Calculated properties

| formula | space group | case | observed | theory | remark | result |
|---|---|---|---|---|---|---|
| zinc-blende iron mononitride | F4̄3m, cubic | biaxially strained by +1.2% in the (001) plane | - | DFT (PBEsol) | - | DOS near E_F (about ±0.2 eV) 0.658 states/eV per atom; mean magnitude of the group velocity on the Fermi surface 3.631 10⁵ m/s; strain-induced change in total energy 1.774 meV/atom; ⟨σ_∥⟩ (tension positive) 2.964 GPa |
| WZr₄C₅ | R3̄m, rhombohedral | - | - | MACE-MPA-0 (machine-learned potential) | - | atomic volume 13 Å³ per atom |
| wurtzite aluminium antimonide | P6₃mc, hexagonal | - | AlSb (F-43m): longitudinal speed of sound 4.91 km/s, transverse speed of sound 2.84 km/s; AlSb (zinc blende, F-43m): microindentation hardness 400 kgf/mm² (20 g load, PMT-3 microhardness tester); AlSb (zincblende, F-43m): Poisson's ratio 0.33 | DFT (r2SCAN) | - | C33 119.2 GPa; C44 25.60 GPa; ν_VRH 0.261; Vickers hardness (empirical model) 4.793 GPa; polycrystalline longitudinal sound velocity 4.844 km s⁻¹; speed of sound (shear waves, polycrystal) 2.756 km s⁻¹ |
| Sn₃V₁₀Si₃ | P6̄2m, hexagonal | biaxially strained by -1.2% in the (101̄0) plane | - | PET-OMAD-S (machine-learned potential) | - | atomic volume 14 Å³ per atom |
| Sn₂Si₃C₄Ge | Cm, monoclinic | under biaxial strain of +3% in the (001) plane, other dimensions fixed | - | DFT (PBEsol) | - | strain-induced change in total energy 21.65 meV/atom; ⟨σ_∥⟩ (tension positive) 7.924 GPa |
| GaYO₃ | R3̄c, rhombohedral | - | - | DFT (PBE) | - | m_h* (harmonic average over directions) 1.201 mₑ |
| GeSi₄C₅ | P3m1, trigonal | using the SnSi₄C₅ cell parameters | - | HSE06@PBE | - | calculated band gap 2.5 eV |
| cassiterite (tin(IV) oxide) | - | - | band gap 3.6 eV (bulk) | DFT (r2SCAN) | - | calculated band gap 1.8 eV |
| CaSeO₄ (calcium selenate) | Cmcm, orthorhombic | - | - | DFT (PBEsol) | - | incompressibility 58 GPa |
| AlB3As4 | P-43m | - | - | DFT-LDA | - | atomic volume 15 Å³ per atom |
| MoSSe | P6̄m2, hexagonal | uniaxial [11̄00] strain of -1.6% | - | PBE+D3(BJ) | - | average lateral strain 0.300 % |
| NiIrGeSi | Pmn2₁, orthorhombic | - | - | PET-OMat-S (machine-learned potential) | - | lowest ω_opt(Γ) (< 0 if imaginary) 82.64 1/cm |
| Sr₂GeTiO₆ | P3̄m1, trigonal | - | - | DFT (PBEsol) | - | density ρ 5.046 g/cm³; mean distance to the closest neighbouring atom 2.075 Å; length of lattice vector a 5.510 Å; unit cell dimension c 4.903 Å; average distance from the Ti site to its 6 nearest neighbors 1.969 Å |
| Al4N3P | Amm2 | - | - | DFT (PBEsol) | - | lowest ω_opt(Γ) (< 0 if imaginary) 144.8 1/cm |
| Cd3Zn5S8 | P3m1 | - | - | SevenNet-l3i5 (machine-learned potential) | - | lowest ω_opt(Γ) (< 0 if imaginary) 23.12 1/cm |
| Mg2CdPb | F-43m | on the lattice of Li2CdPb | - | PBE+D3(BJ) | doubtful | mean magnitude of the group velocity on the Fermi surface 8.852 10⁵ m/s |